First-principles data

a-GeSe2, reaction Se-Se + HBr → Se-Br + H-Se of one molecule with one Se-Se bond, at one 2.34 Å bond picked as typical, with the attacked Se bonded to 1 Se and 1 Ge, and the leaving Se to 1 Se and 1 Ge at an angle of 102° to the bond, with the molecule beside it, before it reacts / r2SCAN+rVV10 (remark: a learned potential made the glass) / Bader charge of the attacked Se -0.24 e / Bader charge of the leaving Se -0.20 e / Bader charge of the molecule's Br -0.29 e / Bader charge of the transferred H 0.19 e